compound & symmetry & case & method & result \\
\hline
(11-20)-oriented AlGa2Ni2 surface & P-3m1 & 6.0 Å thick & DFT-r2SCAN & surface energy 1.6 J/m² \\
AlZn3Ca & I4mm & - & SOGGA & density of states within about 0.2 eV of the Fermi level 0.414 states/eV per atom \\